| Formula | System | Functional | Remark | Result |
|---|---|---|---|---|
| rock-salt GaN doped with 4.17 at.% Fe (cation basis) | 0 GPa, Ga46Fe2N48 quasirandom supercell, single configuration | r2SCAN+rVV10 | this method missed its lab check | energy relative to the wurtzite phase 858.5 meV per formula unit |
| wurtzite aluminum nitride | Ag substituting for Al (AgAl), defect charge +1, spin moment 3 μB, concentration 1·10²⁰ cm⁻³, neglecting scattering by free electrons and holes | PBEsol (partly with r2SCAN force constants) + T-matrix and Boltzmann transport | the same calculation in r2SCAN missed its lab check on dopants that give free carriers; the defect's scattering is probably a little low; leaves out scattering by the defect's spin or reorientation; from a small supercell, whose images affect the defect strongly | κL (⊥ c, 300 K) 112 W m-1 K-1; κL ∥ c at 300 K 115 W m-1 K-1 |